LC-ωPBE-D3(BJ)/SMD//B3LYP-D4 gives the aqueous cleavage of the B-O bond of B(OH)F-OSi(OH)3 (a cluster model of borosilicate glass) by HO2⁻ (keeping its O-O bond) (3 further explicit waters, etchant at 1 mol/L, associative path) (remark: this method missed its lab check) a ΔG(separated reactants → reactant complex) at 25 °C of -22.9 kJ mol⁻¹, a ΔG‡(TS1) vs. separated reactants (B–O formation + H transfer, 25 °C) of -6.8 kJ mol⁻¹, a G(adduct intermediate) − G(separated reactants) at 25 °C of -70.6 kJ mol⁻¹, a Gibbs free energy of TS2 (B–O bond cleavage) relative to the separated reactants at 25 °C of 14.8 kJ mol⁻¹ and a free energy of the product complex with respect to the isolated reactants at 25 °C of -58.8 kJ mol⁻¹. ωB97M-V/C-PCM//B3LYP-D4 predicts that the wet-etch step in which HF and H3O⁺ in water jointly break the Si-Ge bond of the SiGe cluster model SiH3-GeH3 (microsolvated by 3 additional H2O, c(preassociated etchant) = 1 mol/L, direct path without an adduct) (remark: this method missed its lab check) has a ΔG(separated reactants → reactant complex) at 25 °C of 44.3 kJ mol⁻¹, a relative Gibbs energy of the TS at 25 °C (Si-F formation, Si-Ge cleavage and 3 H transfers, separated reactants = 0) of 142.0 kJ mol⁻¹ and a free energy of the product complex with respect to the isolated reactants at 25 °C of -49.0 kJ mol⁻¹.